[r2SCAN+rVV10] Hf₃Nb₆Se in #63: E_form = -0.2 eV per atom